C-doped GaAlAs2 (P-4m2, 3.12% of Ga sites substituted, 3.4×10²⁰ cm⁻³), ordered alloy, periodic array of neutral dopants, at the undoped r2SCAN lattice, no spin-orbit coupling
functional: r2SCAN
remark: not checked against measurements
ΔE of the fourth-lowest split CBM level relative to the undoped CBM: 0.267 eV
spectral-weight fraction of the fourth-lowest CBM-derived level: 12 %